Calculated properties

Compound; Case; Method; Remark; Result
adsorbate-free Si(001)-(2×1); reaction GeH4(g) → GeH3* + H* (dissociative adsorption) at facing atoms of two dimer rows (bare Si and bare Si), cell cross-section 2.36 nm² parallel to the surface; r²SCAN+rVV10; not checked against measurements; precursor-state adsorption energy before reaction (negative = bound) -0.48 eV
α-cristobalite SiO2(101) at a hydroxyl coverage of 4.9 nm⁻² (one OH per silanol Si); "reaction O-SiHCl2* + NH2 → O-SiCl2* + NH3 (hydrogen abstraction by a radical; following O-H* + SiHCl3 → O-SiHCl2* + HCl; the grafted Si is bonded to one O of the surface), calculated in a cell of 1.63 square nanometers"; r²SCAN+rVV10; "not checked against measurements; no other adsorption site was searched"; energy of adsorption of the unreacted species (exothermic taken as negative) -0.05 eV
Si(001)-(2×1):Cl; reaction GeCl2(g) + Cl* → GeCl3* (insertion in a surface bond) at a surface Ge atom next to Si, calculated in a cell of 2.36 square nanometers; RPBE//r²SCAN+rVV10; not checked against measurements; "energy of adsorption of the unreacted species (exothermic taken as negative) 0.15 eV; reaction energy ΔE (separated reactants → product) 0.65 eV"
hydroxylated m-ZrO2(001), OH_br density = 7.5 nm⁻² (br = bridging); reaction O-H* + SiMe3(NMe2) → O-SiMe3* + HNMe2 (first ligand exchange), cell cross-section 1.07 nm² parallel to the surface; RPBE//r²SCAN+rVV10; not checked against measurements; "precursor-state adsorption energy before reaction (negative = bound) 0.27 eV; energy of the separated products relative to the separated reactants -0.33 eV; reaction energy from separated reactants to adsorbed products, before desorption -0.13 eV; energy of desorption of the gaseous product -0.20 eV"